Computed values

| Crystal | Space group | Functional | Remark | Result |
|---|---|---|---|---|
| TlGaSSe | C2/m | DFT (LDA) | doubtful: the gap is so narrow that the bands may be inverted | hole conductivity effective mass (directional harmonic mean) 0.300 mₑ |
| MgCdSnS3 | P3m1 | DFT (LDA) | - | hole conductivity effective mass (directional harmonic mean) 0.510 mₑ |
| Cd2ZnSeTe2 | I-4m2 | TASK | - | hole conductivity effective mass (directional harmonic mean) 0.296 mₑ |
| RbAlSi | P-6m2 | AM05 | - | hole conductivity effective mass (directional harmonic mean) 0.257 mₑ |
| Cs3La3TeS5 | Cm | TM | doubtful | hole conductivity effective mass (directional harmonic mean) 1.419 mₑ |
| MgZnSiO4 | Imma | AK13 | - | hole conductivity effective mass (directional harmonic mean) 1.065 mₑ |
| Hf2N2Se | Immm | DFT-PBEsol | - | hole conductivity effective mass (directional harmonic mean) 0.279 mₑ; Voigt–Reuss–Hill shear modulus 63.26 GPa; modulus of elasticity (Hill average) 164.5 GPa; Poisson's ratio νH in the Hill approximation 0.300; longitudinal sound velocity vl (polycrystalline) 4.956 km/s |
| La2YScO8 | Cm | DFT (LDA) | - | hole conductivity effective mass (directional harmonic mean) 1.883 mₑ |
| AlGa4N3O3 | Pmm2 | MS0 | doubtful | hole conductivity effective mass (directional harmonic mean) 2.167 mₑ |
| BeCd4SeTe4 | Imm2 | DFT-PBEsol | - | hole conductivity effective mass (directional harmonic mean) 0.173 mₑ; Voigt–Reuss–Hill shear modulus 16.37 GPa; modulus of elasticity (Hill average) 43.92 GPa; Poisson's ratio νH in the Hill approximation 0.342; longitudinal sound velocity vl (polycrystalline) 3.438 km/s |
| Y2TeH4 | R-3m | DFT-PBEsol | - | hole conductivity effective mass (directional harmonic mean) 0.105 mₑ; Voigt–Reuss–Hill shear modulus 58.54 GPa; modulus of elasticity (Hill average) 141.5 GPa; elastic stiffness c11 174.6 GPa; elastic stiffness c12 41.61 GPa |
| Ag2Zn2TeO6 | C2/m | OFR2 | - | hole conductivity effective mass (directional harmonic mean) 1.609 mₑ |
| MgSc2Se4 | I-42m | DFT-r2SCAN | - | hole conductivity effective mass (directional harmonic mean) 1.814 mₑ |
| AgCd2AlS4 | I-42m | vdW-DF3-opt1 | doubtful | hole conductivity effective mass (directional harmonic mean) 0.653 mₑ |
| Cd5OS4 | I-4m2 | r2SCAN+D3(BJ) | - | hole conductivity effective mass (directional harmonic mean) 0.362 mₑ |
| Cs2B2ZrO6 | R-3m | DFT-r2SCAN | doubtful | hole conductivity effective mass (directional harmonic mean) 1.765 mₑ |
| RbLaF4 | P4/mmm | DFT-PBEsol | doubtful | hole conductivity effective mass (directional harmonic mean) 2.705 mₑ |
| HgMgZnS3 | Cm | GAM | - | hole conductivity effective mass (directional harmonic mean) 0.504 mₑ; E_mix (ref. HgZn2S3 and HgMg2S3, both R3m) 2.863 meV atom⁻¹ |
| H2Sb2ZrO6 | P-3m1 | OFR2 | - | hole conductivity effective mass (directional harmonic mean) 2.651 mₑ |
| Ba2CdIn2O6 | C2/m | PBEsol+D3(BJ) | - | hole conductivity effective mass (directional harmonic mean) 1.538 mₑ |
| kesterite Ag2ZnSiS4 | - | r2SCAN+D3(BJ)-ATM | - | hole conductivity effective mass (directional harmonic mean) 0.953 mₑ |
| BeMg2O3 | Imm2 | r2SCAN+rVV10 | doubtful | hole conductivity effective mass (directional harmonic mean) 1.162 mₑ |
| Mg3Zn2Se5 | I-4m2 | DFT-r2SCAN | - | hole conductivity effective mass (directional harmonic mean) 0.461 mₑ |
| Cd2Zn5S7 | R3m | DFT-r2SCAN | - | hole conductivity effective mass (directional harmonic mean) 0.613 mₑ |